Calculated properties

r2SCAN+U gives Na₂CuGaF₇ in C2/c a F 2p orbital occupancy per atom of 5.7 and a mean energy of the filled fluorine 2p states measured from the valence band edge of -3.14 eV.